First-principles data

amorphous ZrF4, reaction Zr(acac)3* + F* + Hacac(g) → Zr(acac)4* + HF(g) at a top Zr atom (originally bonded to 6 F), periodic surface cell, 1.39 nm² in area / RPBE//r2SCAN+rVV10 (remark: not checked against measurements; a state may be metastable; crowded by its periodic images; one site of one small amorphous model) / reaction energy of the ligand uptake step 1.60 eV
a-SiO2 carrying 1.4 free OH nm⁻², reaction Si(CH3COO)2* + CH3COOH(g) → Si(CH3COO)3* + H* (on O) at a top Si atom (originally bonded to 4 O), periodic surface cell, 1.45 nm² in area / rev-vdW-DF2//r2SCAN+rVV10 (remark: not checked against measurements; a state may be metastable; another Si also takes a fifth neighbour, which the equation doesn't show; one patch of a glass that a learned potential made; the site is in a strained three-membered ring; the surface is metastable, as it has a lower form) / reaction energy of the ligand uptake step -0.81 eV
HfO2(-111) (monoclinic, fluorinated surface, 18.3 F/nm²), reaction Hf(CH3COO)3* + F* + CH3COOH(g) → Hf(CH3COO)4* + HF(g) at a top Hf atom (originally bonded to 6 F; already out on the surface, 6.3 Å from its lattice site), rebuilt surface structure, A_cell = 1.31 nm² / HSE06-D3(BJ)//r2SCAN+rVV10 (remark: not checked against measurements; crowded by its periodic images; includes a rearrangement of the surface; the surface has many rebuilt forms, and lower ones may exist; the surface is metastable, as it has a lower form) / reaction energy of the ligand uptake step -0.23 eV
ZnF2(110) surface with one added formula unit of ZnF2, reaction ZnBr* + F* + SiBr4(g) → ZnBr2* + SiFBr3(g) at the added Zn atom (originally bonded to 5 F), periodic surface cell, 1.65 nm² in area / r2SCAN+rVV10 (remark: not checked against measurements) / reaction energy of the ligand uptake step -0.97 eV
HfF4(100) with one added HfF4 unit, reaction HfH2* + F* + SiH4(g) → HfH3* + SiH3F(g) at the added Hf atom (originally bonded to 6 F), 1.52 nm² cell / rev-vdW-DF2//r2SCAN+rVV10 (remark: not checked against measurements) / reaction energy of the ligand uptake step 0.83 eV
bixbyite-structure In2O3(111) fluorinated to 3.4 F per nm², reaction In* + NMe3(g) → In(NMe3)* at a top In atom (originally bonded to 3 O and 3 F), periodic surface cell, 1.78 nm² in area / RPBE//r2SCAN+rVV10 (remark: not checked against measurements; a state may be metastable) / reaction energy of the ligand uptake step 0.43 eV
(111) CaF2, reaction Ca* + F* + HNMe2(g) → Ca(NMe2)* + HF(g) at a top Ca atom (originally bonded to 7 F), periodic surface cell, 1.52 nm² in area / HSE06-D3(BJ)//r2SCAN+rVV10 (remark: not checked against measurements) / reaction energy of the ligand uptake step 2.07 eV
(10-10) LaCl3, reaction La* + Cl* + iPrOH(g) → La(OiPr)* + HCl(g) at a top La atom (originally bonded to 8 Cl), periodic surface cell, 1.96 nm² in area / rev-vdW-DF2//r2SCAN+rVV10 (remark: not checked against measurements) / reaction energy of the ligand uptake step 0.32 eV
five-coordinate site of CrF3(01-12), reaction Cr(NMe2)* + F* + Ga(NMe2)3(g) → Cr(NMe2)2* + GaF(NMe2)2(g) at a top Cr atom (originally bonded to 5 F), periodic surface cell, 1.27 nm² in area / r2SCAN+rVV10 (remark: not checked against measurements; a ligand is more a radical than an anion; a state may be metastable; another spin state is close in energy; electrons also move or pair; includes a change of distant moments; its electronic state is in doubt) / reaction energy of the ligand uptake step 0.30 eV
YF3(010) surface with one added formula unit of YF3, reaction Y* + F* + Sn(acac)2(g) → Y(acac)* + SnF(acac)(g) at the added Y atom (originally bonded to 6 F), periodic surface cell, 1.66 nm² in area / r2SCAN+rVV10 (remark: not checked against measurements) / reaction energy of the ligand uptake step -0.70 eV
fluorinated β-Ga2O3(010) with 11.6 F/nm², reaction Ga* + en(g) → Ga(en)* (en = ethylenediamine) at a top Ga atom (originally bonded to 3 F and 2 O), periodic surface cell, 1.37 nm² in area / HSE06-D3(BJ)//r2SCAN+rVV10 (remark: not checked against measurements; the surface is metastable, as it has a lower form) / reaction energy of the ligand uptake step -3.22 eV
pristine NiO(100) surface, reaction NiCl2(CO)* + CO(g) → NiCl2(CO)2* at a top Ni atom (originally bonded to 5 O), periodic surface cell, 1.38 nm² in area / RPBE//r2SCAN+rVV10 (remark: not checked against measurements; a state may be metastable; another spin state is close in energy; electrons also move or pair) / reaction energy of the ligand uptake step -0.67 eV
(110) CuBr, reaction Cu* + Br* + Hacac(g) → Cu(acac)* + HBr(g) at a top Cu atom (originally bonded to 3 Br), periodic surface cell, 1.78 nm² in area / rev-vdW-DF2//r2SCAN+rVV10 (remark: not checked against measurements; the whole slab distorted, so it may not be the real surface) / reaction energy of the ligand uptake step 1.00 eV
NiCl2(10-14), reaction Ni(CH3COO)* + Cl* + CH3COOH(g) → Ni(CH3COO)2* + HCl(g) at a top Ni atom (originally bonded to 5 Cl), 1.44 nm² cell / HSE06-D3(BJ)//r2SCAN+rVV10 (remark: not checked against measurements) / reaction energy of the ligand uptake step 0.38 eV
CoCl2(10-14) surface with one added formula unit of CoCl2, reaction Co(OCH3)* + Cl* + CH3OH(g) → Co(OCH3)2* + HCl(g) at the added Co atom (originally bonded to 4 Cl), periodic surface cell, 1.49 nm² in area / r2SCAN+rVV10 (remark: not checked against measurements) / reaction energy of the ligand uptake step 0.39 eV
clean (0001) face of hexagonal-phase La2O3, reaction La(CH3COO)2* + CH3COOH(g) → La(CH3COO)3* + H* (on O) at a top La atom (originally bonded to 6 O), periodic surface cell, 1.20 nm² in area / ωB97M-V//r2SCAN+rVV10 (remark: not checked against measurements; a state may be metastable) / reaction energy of the ligand uptake step -2.37 eV